Computed values

At the r2SCAN meta-GGA level, a 2D sheet of ZrPtSe₄ shows a theoretical min. direct gap of 0.878 eV.
According to r2SCAN meta-GGA, CdZnS₂ in No. 160 has a theoretical min. direct gap of 1.815 eV.
According to PBE0@PBE, ZrSi3O8 in P-4m2 (at 12 GPa) has a theoretical min. direct gap of 6.271 eV.
According to WC, ScInN2 in C2/m has a theoretical min. direct gap of 1.444 eV.